ScB2N3 (P6_3/mcm, hexagonal) (using the AlB2N3 cell parameters) was studied in DFT-LDA (remark: without LO-TO splitting), where its highest zone-center phonon frequency equals 1496 cm⁻¹.
Within GGA-PBE, AlInO3 (R3c, rhombohedral) ((0001) plane strained biaxially by +4.5%, remaining dimensions unchanged) is found to have a mean electron effective mass of 0.22 electron masses.
CdZn3SeTe3 (P3m1) was studied in r²SCAN (remark: without LO-TO splitting), where its highest zone-center phonon frequency equals 200 cm⁻¹.
VHf (P-6m2, hexagonal) was studied in GGA-PBE, where its lowest optical phonon at the zone centre (negative if imaginary) equals 62.63 cm⁻¹.
Within GFN1-xTB (tight binding), zinc-blende AlAs (F-43m) (+0.75% biaxial strain in the (001) plane) is found to have an energy relative to the unstrained cell of 0.555 meV/atom and a mean in-plane stress, positive in tension of 0.550 GPa.
Within GGA-PBE, Co9Fe (Amm2, orthorhombic) (-3% strain along the [010] axis, no transverse cell relaxation) is found to have a mean distance to the nearest neighbour of 2.422 Å, a shortest distance from Fe to its first shell of neighbours of 2.422 Å and a longest distance from Fe to its first shell of neighbours of 2.504 Å.
CdGa2S4 (Fd-3m) was studied in GGA-PBEsol (remark: doubtful), where its mean distance to the nearest neighbour equals 2.469 Å.
Within GGA-PBEsol, PbHgSe2 (P3m1, trigonal) is found to have a hole mass (harmonic mean over directions) of 0.509 m_e.
A two-dimensional crystal of PbCl2 (using the PbBr2 cell parameters) was studied in r²SCAN, where its hole mass (harmonic mean over directions) equals 1.621 m_e.
NbScBa2O6 (P4/mmm, tetragonal) (uniaxial strain ε = -0.5% along [110]) was studied in r²SCAN, where its mean transverse strain equals 0.125 %.
Rb2P3 (Fmmm, orthorhombic) was studied in HSE, where its calculated band gap equals 1.38 eV.
Within PET-MAD-S 1.6 (machine-learned potential), Sn3Sb5 (P4mm) is found to have a bulk modulus of 36 GPa.